Computed values

baddeleyite-type hafnium oxide, Sc_{Hf}, charge +1, spin 1, about C1 symmetry, nucleus: O with 3 Hf at 2.04 to 2.14 Å, 2.71 Å from the atom with the most spin by DD-PBE0 on HSE06 geometries (remark: a lower, rearranged state exists) => isotropic hyperfine parameter a for ¹⁷O -2.97 MHz, anisotropic part b of the ¹⁷O hyperfine interaction (A∥ = a_iso + 2b) -3.56 MHz, ¹⁷O quadrupolar coupling constant CQ 0.67 MHz, ∫(ρ↑ − ρ↓) dV over the atom's Voronoi cell 0.040 electrons
monoclinic zirconia (P2_1/c), N_{O}-N_{O}, charge +3, spin 1/2, on the O site with 3 Zr at a mean 2.09 Å and the O site with 3 Zr at a mean 2.09 Å, about C1 symmetry, nucleus: O with 4 Zr at 2.05 to 2.34 Å, 3.64 Å from the atom with the most spin by PBEsol on HSE06 geometries => isotropic hyperfine parameter a for ¹⁷O -3.86 MHz, anisotropic part b of the ¹⁷O hyperfine interaction (A∥ = a_iso + 2b) -2.26 MHz, ¹⁷O quadrupolar coupling constant CQ 0.72 MHz, ∫(ρ↑ − ρ↓) dV over the atom's Voronoi cell 0.016 electrons
sapphire (alumina), Ag_{Al}, charge 0, spin 1, about C3 symmetry, nucleus: O with 4 Al at 1.85 to 1.97 Å, 4.73 Å from the atom with the most spin, mean of 3 alike by r²SCAN on HSE06 geometries (remark: in a test radical the isotropic part was over 25% off the all-electron value) => isotropic hyperfine parameter a for ¹⁷O -2.08 MHz, anisotropic part b of the ¹⁷O hyperfine interaction (A∥ = a_iso + 2b) -1.25 MHz
HfZrO4 (Pc), Al on Zr's site next to Ta on Hf's site, polar orthorhombic phase, Hf and Zr in alternate (001) planes, charge +1, spin 1/2, about C1 symmetry, nucleus: O with 1 Ta at 2.04 Å and 2 Zr at 2.04 to 2.33 Å, 2.67 Å from the atom with the most spin by hybrid DFT (HSE06) (remark: a lower, rearranged state exists) => isotropic hyperfine parameter a for ¹⁷O -9.26 MHz, anisotropic part b of the ¹⁷O hyperfine interaction (A∥ = a_iso + 2b) -8.66 MHz, ¹⁷O quadrupolar coupling constant CQ 2.33 MHz, η_EFG 0.64, ∫(ρ↑ − ρ↓) dV over the atom's Voronoi cell 0.048 electrons, net s-electron spin within the atom's projector augmented-wave sphere 0.001 electrons
zircon-type hafnium silicate, P_{Si}-Ti_{Hf}, charge -2, spin 1/2, about C1 symmetry, nucleus: O with 1 P at 1.57 Å, 1 Hf at 2.10 Å and 1 Ti at 2.55 Å, 2.55 Å from the atom with the most spin by PBEsol on HSE06 geometries => isotropic hyperfine parameter a for ¹⁷O -7.14 MHz, anisotropic part b of the ¹⁷O hyperfine interaction (A∥ = a_iso + 2b) -0.56 MHz, ¹⁷O quadrupolar coupling constant CQ -4.99 MHz, ∫(ρ↑ − ρ↓) dV over the atom's Voronoi cell 0.005 electrons